Computed values

compound	case	theory	remark	initial-state O 1s core-level binding energy shift relative to the O average in the defect-free film [eV]	change in the atom's initial-state O 1s binding energy on introducing the defect [eV]
amorphous InGaZnO4	O atom (bonded to 2 In, 1 Ga and 1 Zn; 3.39 Å from the defect) at interstitial H (charge +1; as a hydroxyl; nearest metals In at 2.5 Å, In at 2.7 Å, In at 2.7 Å, Ga at 2.7 Å and Ga at 2.8 Å)	DFT (r2SCAN)	not checked against measurements; a learned potential made the glass; without the cell's charged background, about 0.2 eV higher per unit of positive charge; with the core hole its sign may differ	0.00	0.07